DFT results

SmPtCu4 in F-43m, interstitial H by r2SCAN (remark: 4f moments left out) -> interstitial hydrogen binding energy 0.12 eV, volume change on inserting one H atom 3.5 Å³, net spin moment change of the simulation cell after inserting one hydrogen atom 0.00 Bohr magnetons